Calculated properties

Task: estimate the LAK on r2SCAN geometries result for an O atom (bonded to 2 Ga and 1 Zn; 2.99 Å from the defect) at an O vacancy (charge +2; the missing O was bonded to 1 In, 1 Ga and 2 Zn; nearest metals Zn at 2.2 Å, In at 2.5 Å, Ga at 2.7 Å, Zn at 3.0 Å and In at 3.5 Å) in melt-quenched amorphous InGaZnO₄ (quench rate 3 K/ps) (remark: such values missed their lab check; a learned potential made the glass; includes a lasting rearrangement of the glass).
Answer: C_Q (e²qQ/h) of ¹⁷O 4.00 MHz